{"formula": "the first transition state in the aqueous cleavage of the Si-Ge bond of Si(GeH3)(OH)F-GeH3 (a cluster model of SiGe) by HF2⁻", "case": "3 further explicit waters, etchant at 1 mol/L, associative path; at this point: Si-F forms", "xc": "ωB97M-V/SMD//B3LYP-D4", "Si-Ge Wiberg bond order (bond to the leaving group)": 0.91, "intrinsic atomic orbital charge on the central Si [e]": 1.22, "intrinsic atomic orbital charge on the leaving Ge [e]": 0.16, "Si-F Wiberg bond order (forming bond)": 0.20}